Computed values

| Crystal | Space group | Case | Theory | Remark | Result |
|---|---|---|---|---|---|
| isomerization of the cyclic adsorbate cyclo[CCCHCHCHCH]* to ring-opened CHCHCHCHCC* on Mo(111) | - | - | harmonic transition-state theory on r2SCAN+rVV10//rev-vdW-DF2 | the same calculation in rev-vdW-DF2 missed its lab check on barriers | log10 of the forward rate constant in s⁻¹ (200 °C) 6.9; log10 of the forward rate constant in s⁻¹ (300 °C) 7.9; log10 of the forward rate constant in s⁻¹ (400 °C) 8.6; log10 of the backward rate constant in s⁻¹ (300 °C) 4.8 |
| SnNb3S6 | P6322 | r2SCAN structure | r2SCAN + spin-orbit coupling + Boltzmann transport with a constant mean free path | the same calculation in r2SCAN missed its lab check; so anisotropic that a polycrystal's value can lie far from the mean | ordinary weak-field Hall coefficient at 295 K (negative if electron-like) (field along a) 8.06 ×10⁻¹⁰ m³/C; ordinary weak-field Hall coefficient at 295 K (negative if electron-like) (field along c) 15.7 ×10⁻¹⁰ m³/C; ordinary weak-field Hall coefficient at 295 K (negative if electron-like) (averaged over directions) 10.6 ×10⁻¹⁰ m³/C |
| clean Co(0001) | - | reaction Hf(NMe2)4 → C8H23HfN4* + H* (by C-H scission; Hf(NMe2)4 = tetrakis(dimethylamido)hafnium) at a full inhibitor layer of bis(dimethylamino)dimethylsilane (bound by SiMe2(NMe2)2 → SiC6H17N2* + ½ H2; 0.7 per nm²), cell footprint 1.47 nm², gas pressure set to 10 Pa | transition-state theory on rev-vdW-DF2//r2SCAN+rVV10 | not checked against measurements; with estimated vibrations | log10 of the rate constant of the reaction from the adsorbed state in s⁻¹ (250 °C) -0.3 |
| the reaction BCl* → B* + Cl* on Cu(111) | - | - | harmonic transition-state theory on optB88-vdW//rev-vdW-DF2 | the same calculation in rev-vdW-DF2 missed its lab check on barriers | log10 of the forward rate constant in s⁻¹ (200 °C) -4.5; log10 of the forward rate constant in s⁻¹ (300 °C) -1.5; log10 of the forward rate constant in s⁻¹ (400 °C) 0.6; log10 of the backward rate constant in s⁻¹ (300 °C, per site at unit coverages) 8.2 |
| aqueous SiH(SiH3)2-H + OH⁻ reaction (Si-H cleavage, Si cluster model) | - | 3 added explicit waters, c(etchant) = 1 mol/L, along the associative path | r2SCAN-D4/SMD//B3LYP-D4 | this method missed its lab check | Gibbs energy barrier at 25 °C (largest rise from the reactants or any minimum reached first) 63.6 kJ/mol; log10 of the Eyring rate per bond in s⁻¹ (25 °C, 1 mol/L of etchant) 1.6 |
| InGaZnO4 | P2/m | vacancy of Ga next to interstitial H, Ga and Zn ordered in rows, charge -1, spin 1/2, about C1 symmetry, nucleus: H with 1 O at 0.98 Å, part of the defect, 2.71 Å from the atom with the most spin | PBEsol on HSE06 geometries | this charge is never the stable one | isotropic ¹H hyperfine coupling a 0.03 MHz; axial ¹H hyperfine coupling b (A∥ = a + 2b) 1.60 MHz; net spin on the atom (in its Voronoi cell) -0.001 electrons |
| WBr3 adsorbed on Si-terminated tetragonal WSi2(112) | - | - | rev-vdW-DF2 | this method missed its lab check on binding energies | harmonic free energy of adsorption at 10 Pa (200 °C) -4.18 eV; harmonic free energy of adsorption at 10 Pa (300 °C) -3.88 eV; harmonic free energy of adsorption at 10 Pa (400 °C) -3.59 eV |
| transition state in the aqueous oxidation of the Si-H bond of Si-H on the dimer of a nine-atom cage cut from Si(100) and capped with H (a cluster model of silicon) by peracetic acid | - | 3 further explicit waters, etchant at 1 mol/L, one-step oxidation; at this point: Si-O forms, H-O forms, Si-H breaks, O-O breaks and 2 H transfers | B3LYP-D4/C-PCM | - | Si-H distance (bond to the leaving group) 1.595 Å; magnitude of the imaginary frequency 796 cm-1; Si-O distance (forming bond) 2.911 Å; angle between the forming bond and the bond to the leaving group 9 degrees |